compound & system & functional & remark & result \\
\hline
ordered GaS0.5Se0.5 & freestanding sheet & PET-MAD-S 1.6 (machine-learned potential) & - & mean in-plane stiffness (2D Young's modulus) 78.58 N/m \\
Cd2AsPO6 & sheet & DFT (PBEsol) & - & mean in-plane stiffness (2D Young's modulus) 61.67 N/m \\
HAlSO & freestanding sheet & r2SCAN+D3(BJ)-ATM & - & mean in-plane stiffness (2D Young's modulus) 158.3 N/m \\
ordered In0.5Al0.5S0.5Se0.5 & freestanding sheet & DFT (r2SCAN) & - & mean in-plane stiffness (2D Young's modulus) 68.33 N/m \\
H4MgMnO4 & sheet & DFT (r2SCAN) & not the ground state & mean in-plane stiffness (2D Young's modulus) 57.38 N/m; maximum spin magnetic moment on a single atom 4.555 μ_B \\
Al3BN4 & freestanding sheet & SevenNet-0 (machine-learned potential) & - & mean in-plane stiffness (2D Young's modulus) 119.4 N/m \\
BN & freestanding sheet & DFT-LDA & - & mean in-plane stiffness (2D Young's modulus) 282.8 N/m \\
InGa5Se6 & sheet & SevenNet-l3i5 (machine-learned potential) & - & mean in-plane stiffness (2D Young's modulus) 44.69 N/m \\
HfTeSe & sheet & CHGNet 0.3.0 (machine-learned potential) & - & mean in-plane stiffness (2D Young's modulus) 19.09 N/m \\
W2ZrMoSe8 & freestanding sheet & DFT (PBEsol) & - & mean in-plane stiffness (2D Young's modulus) 86.18 N/m; enthalpy of mixing from the two-dimensional end members WMoSe4 and WZrSe4 of the same structure type 39.66 meV atom⁻¹ \\
Si5C3 & freestanding sheet & DFT (PBEsol) & - & mean in-plane stiffness (2D Young's modulus) 124.5 N/m \\
Ga6Te3SeS2 & freestanding sheet & PET-OMAD-S+D3(BJ) (machine-learned potential) & - & mean in-plane stiffness (2D Young's modulus) 62.76 N/m \\